First-principles data

Cl6 Fe1 Zr1 (No. 163); r2SCAN+rVV10; compression modulus 17 GPa